DFT results

an N vacancy with added H and F near the interface of Si3N4 on Si(001) (d_int = 0.1 Å (in Si, from interface #1)) was studied in TASK (remark: one site in one model; one charge is only metastable; the same calculation in HSE06 missed its lab check), where its 0/-1 trap level above the silicon valence band edge equals 1.18 eV.
Within r²SCAN, interstitial O near the interfaces of the Si(110)/SiO2/HfO2 stack (4.1 Å into the amorphous HfO2 from interface 3, the second interface of SiO2 with HfO2, bonded to 2 Hf + 1 O at charge 0, bonded to 3 Hf at charge -2) (remark: one site in one model; one charge is only metastable; the defect moves or rebonds away from this site; its depth differs with its charge; the same calculation in HSE06 missed its lab check) is found to have a 0/-2 trap level above the silicon valence band edge of -1.77 eV.
Within TASK, substitutional B on the Si site with added H near the SiO2/Si(001) interface (d_int = 0.6 Å (in Si, from interface #1)) (remark: one site in one model; one charge is only metastable; the same calculation in HSE06 missed its lab check) is found to have a +1/0 trap level above the silicon valence band edge of -2.43 eV, a 0/-1 trap level above the silicon valence band edge of 3.21 eV and a 0/-2 trap level above the silicon valence band edge of 2.05 eV.